Computed values

crystal	space group	functional	computed minimum vertical band gap [eV]
PbSn4Te5	C2/m	HSE06 hybrid DFT	0.393